Computed values

Q: What does r²SCAN + SOC give for HgGa4P4Se (R3m) (remark: The undoped crystal's own electrons and holes change the coefficient by 10 μV/K or more up to 10¹⁸ per cm³ at 900 K, and the second set's often at heavier doping and lower temperature too. Those values hang on the gap, and on giving electrons and holes the same relaxation time. r2SCAN usually makes a gap too narrow. HSE06 gives these bands a gap of 1.53 eV)?
A: The undoped carriers of each sign (600 K) is 4.3e+14 per cm³ and the undoped carriers of each sign (900 K) is 4.3e+16 per cm³.

Q: What does r²SCAN + SOC give for Sb2S3 (C2/m) (remark: The undoped crystal's own electrons and holes change the coefficient by 10 μV/K or more up to 10¹⁸ per cm³ at 900 K, and the second set's often at heavier doping and lower temperature too. Those values hang on the gap, and on giving electrons and holes the same relaxation time. r2SCAN usually makes a gap too narrow. HSE06 gives these bands a gap of 1.69 eV)?
A: The undoped carriers of each sign (900 K) is 6.3e+16 per cm³.

Task: estimate the r²SCAN + SOC result for strontium nickel sulfide (SrNi2S4) (P21/m) (remark: The undoped crystal's own electrons and holes change the coefficient by 10 μV/K or more up to 10¹⁹ per cm³ at 600 K and up to 10²⁰ at 900 K, and the second set's often at heavier doping and lower temperature too. Those values, of which some even have their sign reversed, hang on the gap, and on giving electrons and holes the same relaxation time. r2SCAN usually makes a gap too narrow).
Answer: undoped carriers of each sign (600 K) 5e+17 per cm³ and undoped carriers of each sign (900 K) 8.7e+18 per cm³

Q: What does HSE06 + SOC give for strontium tin sulfide (SrSnS3) (Pnma)?
A: The undoped carriers of each sign (900 K) is 1e+16 per cm³.

Q: What does r²SCAN + SOC give for strontium phosphide (Sr5P4) (Cmce) (remark: The undoped crystal's own electrons and holes change the coefficient by 10 μV/K or more up to 10¹⁸ per cm³ at 900 K, and the second set's often at heavier doping and lower temperature too. Those values hang on the gap, and on giving electrons and holes the same relaxation time. r2SCAN usually makes a gap too narrow. HSE06 gives these bands a gap of 1.49 eV)?
A: The undoped carriers of each sign (600 K) is 1.2e+16 per cm³ and the undoped carriers of each sign (900 K) is 6.2e+17 per cm³.

Task: estimate the r²SCAN + SOC result for niobium cobalt gallium antimonide (Nb2Co2GaSb) (I-42d) (remark: The undoped crystal's own electrons and holes change the coefficient by 10 μV/K or more up to 10¹⁹ per cm³ at 900 K, and the second set's often at heavier doping and lower temperature too. Those values hang on the gap, and on giving electrons and holes the same relaxation time. HSE06 gives these bands a gap of 1.22 eV).
Answer: undoped carriers of each sign (600 K) 1.2e+16 per cm³ and undoped carriers of each sign (900 K) 8.6e+17 per cm³

Q: What does HSE06 + SOC give for CaCuScSe3 (P21/m)?
A: The undoped carriers of each sign (600 K) is 7.9e+14 per cm³ and the undoped carriers of each sign (900 K) is 6.9e+16 per cm³.

Q: What does HSE06 + SOC give for sodium zinc phosphide (NaZnP) (P4/nmm)?
A: The undoped carriers of each sign (900 K) is 1.6e+15 per cm³.

Q: What does HSE06 + SOC give for AgCuZnSnSe4 (I-4)?
A: The undoped carriers of each sign (600 K) is 9.6e+15 per cm³ and the undoped carriers of each sign (900 K) is 2.4e+17 per cm³.

Q: What does r²SCAN + SOC give for inverse perovskite Sr3PbO (remark: The undoped crystal's own electrons and holes change the coefficient by 10 μV/K or more up to 10¹⁹ per cm³ at 300 K, up to 10¹⁹ at 600 K and up to 10²⁰ at 900 K, and the second set's often at heavier doping and lower temperature too. Those values hang on the gap, and on giving electrons and holes the same relaxation time. r2SCAN usually makes a gap too narrow. HSE06 gives these bands a gap of 0.02 eV)?
A: The undoped carriers of each sign (300 K) is 1.9e+18 per cm³, the undoped carriers of each sign (600 K) is 1.1e+19 per cm³ and the undoped carriers of each sign (900 K) is 2.7e+19 per cm³.

Q: What does HSE06 + SOC give for BiSeI (Pnma)?
A: The undoped carriers of each sign (900 K) is 6.2e+16 per cm³.

Q: What does r²SCAN + SOC give for Cu3PS4 (Pmn21) (remark: The undoped crystal's own electrons and holes change the coefficient by 10 μV/K or more up to 10¹⁸ per cm³ at 900 K, and the second set's often at heavier doping and lower temperature too. Those values hang on the gap, and on giving electrons and holes the same relaxation time. r2SCAN usually makes a gap too narrow. HSE06 gives these bands a gap of 2.24 eV)?
A: The undoped carriers of each sign (900 K) is 6.8e+16 per cm³.

Q: What does HSE06 + SOC give for Yb2CdSb2 (Cmc21)?
A: The undoped carriers of each sign (300 K) is 3.7e+19 per cm³, the undoped carriers of each sign (600 K) is 4.6e+19 per cm³ and the undoped carriers of each sign (900 K) is 6.4e+19 per cm³.

Task: estimate the r²SCAN + SOC result for lithium magnesium silicide (Li2MgSi) (P-43m) (remark: The undoped crystal's own electrons and holes change the coefficient by 10 μV/K or more up to 10¹⁹ per cm³ at 600 K and up to 10²⁰ at 900 K, and the second set's often at heavier doping and lower temperature too. Those values hang on the gap, and on giving electrons and holes the same relaxation time. r2SCAN usually makes a gap too narrow. HSE06 gives these bands a gap of 0.49 eV).
Answer: undoped carriers of each sign (300 K) 5.4e+16 per cm³, undoped carriers of each sign (600 K) 4.5e+18 per cm³ and undoped carriers of each sign (900 K) 2.5e+19 per cm³

Q: What does HSE06 + SOC give for NbRhSi (Pnma)?
A: The undoped carriers of each sign (300 K) is 5.2e+20 per cm³, the undoped carriers of each sign (600 K) is 6.1e+20 per cm³ and the undoped carriers of each sign (900 K) is 7.6e+20 per cm³.

Task: estimate the r²SCAN + SOC result for intermetallic CaIrIn4 (Pmma) (remark: The undoped crystal's own electrons and holes change the coefficient by 10 μV/K or more up to 10²¹ per cm³ at 300 K, up to 10²¹ at 600 K and up to 10²¹ at 900 K, and the second set's often at heavier doping and lower temperature too. Those values, of which some even have their sign reversed, hang on the overlap, and on giving electrons and holes the same relaxation time. HSE06 gives these bands no gap).
Answer: undoped carriers of each sign (300 K) 3.3e+21 per cm³, undoped carriers of each sign (600 K) 3.3e+21 per cm³ and undoped carriers of each sign (900 K) 3.3e+21 per cm³

Task: estimate the r²SCAN + SOC result for PdSeO3 (P21/m) (remark: The undoped crystal's own electrons and holes change the coefficient by 10 μV/K or more up to 10¹⁸ per cm³ at 900 K, and the second set's often at heavier doping and lower temperature too. Those values hang on the gap, and on giving electrons and holes the same relaxation time. r2SCAN usually makes a gap too narrow. HSE06 gives these bands a gap of 2.80 eV).
Answer: undoped carriers of each sign (900 K) 1.6e+17 per cm³

Q: What does HSE06 + SOC give for ruthenium phosphide (RuP3) (P-1)?
A: The undoped carriers of each sign (900 K) is 2.9e+15 per cm³.

Task: estimate the HSE06 + SOC result for ordered W0.5Mo0.5S2 (Amm2).
Answer: undoped carriers of each sign (900 K) 1.1e+16 per cm³

Task: estimate the HSE06 + SOC result for copper indium gallium sulfide (Cu2InGaS4) (I-42m).
Answer: undoped carriers of each sign (900 K) 6.3e+15 per cm³

Q: What does r²SCAN + SOC give for In2O3 (Pnma) (remark: The undoped crystal's own electrons and holes change the coefficient by 10 μV/K or more up to 10¹⁸ per cm³ at 600 K and up to 10¹⁹ at 900 K, and the second set's often at heavier doping and lower temperature too. Those values, of which some even have their sign reversed, hang on the gap, and on giving electrons and holes the same relaxation time. r2SCAN usually makes a gap too narrow. HSE06 gives these bands a gap of 1.68 eV)?
A: The undoped carriers of each sign (600 K) is 1.3e+16 per cm³ and the undoped carriers of each sign (900 K) is 5.1e+17 per cm³.

Q: What does HSE06 + SOC give for copper zirconium sulfide (Cu2ZrS3) (C2/m)?
A: The undoped carriers of each sign (900 K) is 4.3e+16 per cm³.

Task: estimate the r²SCAN + SOC result for strontium tin phosphide (SrSnP) (P4/nmm) (remark: The undoped crystal's own electrons and holes change the coefficient by 10 μV/K or more up to 10²¹ per cm³ at 300 K, up to 10²¹ at 600 K and up to 10²¹ at 900 K, and the second set's often at heavier doping and lower temperature too. Those values, of which some even have their sign reversed, hang on the overlap, and on giving electrons and holes the same relaxation time. r2SCAN can close a real gap. HSE06 gives these bands no gap).
Answer: undoped carriers of each sign (300 K) 3.4e+21 per cm³, undoped carriers of each sign (600 K) 3.4e+21 per cm³ and undoped carriers of each sign (900 K) 3.4e+21 per cm³

Q: What does r²SCAN + SOC give for calcium copper oxide (CaCu2O4) (I41/a) (remark: The undoped crystal's own electrons and holes change the coefficient by 10 μV/K or more up to 10¹⁸ per cm³ at 600 K and up to 10¹⁹ at 900 K, and the second set's often at heavier doping and lower temperature too. Those values, of which some even have their sign reversed, hang on the gap, and on giving electrons and holes the same relaxation time. r2SCAN usually makes a gap too narrow; The holes are so heavy that they may hop rather than move in bands, which the calculation assumes)?
A: The undoped carriers of each sign (600 K) is 1e+17 per cm³ and the undoped carriers of each sign (900 K) is 4e+18 per cm³.

Task: estimate the r²SCAN + SOC result for Ag3PSe4 (Pmn21) (remark: The undoped crystal's own electrons and holes change the coefficient by 10 μV/K or more up to 10¹⁹ per cm³ at 900 K, and the second set's often at heavier doping and lower temperature too. Those values hang on the gap, and on giving electrons and holes the same relaxation time. r2SCAN usually makes a gap too narrow. HSE06 gives these bands a gap of 1.40 eV).
Answer: undoped carriers of each sign (600 K) 1.4e+16 per cm³ and undoped carriers of each sign (900 K) 4.3e+17 per cm³

Q: What does r²SCAN + SOC give for alpha-La2S3 (remark: The undoped crystal's own electrons and holes change the coefficient by 10 μV/K or more up to 10¹⁸ per cm³ at 900 K, and the second set's often at heavier doping and lower temperature too. Those values hang on the gap, and on giving electrons and holes the same relaxation time. r2SCAN usually makes a gap too narrow. HSE06 gives these bands a gap of 1.68 eV)?
A: The undoped carriers of each sign (900 K) is 4.4e+16 per cm³.

Task: estimate the r²SCAN + SOC result for Ca2MgSbN (P4/mmm) (remark: The undoped crystal's own electrons and holes change the coefficient by 10 μV/K or more up to 10¹⁹ per cm³ at 300 K, up to 10¹⁹ at 600 K and up to 10²⁰ at 900 K, and the second set's often at heavier doping and lower temperature too. Those values hang on the gap, and on giving electrons and holes the same relaxation time. r2SCAN usually makes a gap too narrow. HSE06 gives these bands a gap of 0.05 eV).
Answer: undoped carriers of each sign (300 K) 2.3e+18 per cm³, undoped carriers of each sign (600 K) 1e+19 per cm³ and undoped carriers of each sign (900 K) 2.2e+19 per cm³

Q: What does r²SCAN + SOC give for GeSe (R-3m) (remark: The undoped crystal's own electrons and holes change the coefficient by 10 μV/K or more up to 10¹⁹ per cm³ at 300 K, up to 10²⁰ at 600 K and up to 10²⁰ at 900 K, and the second set's often at heavier doping and lower temperature too. Those values, of which some even have their sign reversed, hang on the gap, and on giving electrons and holes the same relaxation time. r2SCAN usually makes a gap too narrow. HSE06 gives these bands a gap of 0.19 eV)?
A: The undoped carriers of each sign (300 K) is 8.7e+18 per cm³, the undoped carriers of each sign (600 K) is 3.4e+19 per cm³ and the undoped carriers of each sign (900 K) is 6.9e+19 per cm³.

Q: What does HSE06 + SOC give for K3AuGe4 (Pmmn)?
A: The undoped carriers of each sign (600 K) is 2.2e+15 per cm³ and the undoped carriers of each sign (900 K) is 1.6e+17 per cm³.

Q: What does HSE06 + SOC give for gold indium sulfide (AuInS) (P21/c)?
A: The undoped carriers of each sign (900 K) is 3e+16 per cm³.

Q: What does HSE06 + SOC give for Sr4Bi2O (I4/mmm)?
A: The undoped carriers of each sign (600 K) is 3.6e+15 per cm³ and the undoped carriers of each sign (900 K) is 1.3e+17 per cm³.

Q: What does r²SCAN + SOC give for gold chloride (AuCl) (I41/amd)?
A: The undoped carriers of each sign (900 K) is 3.8e+15 per cm³.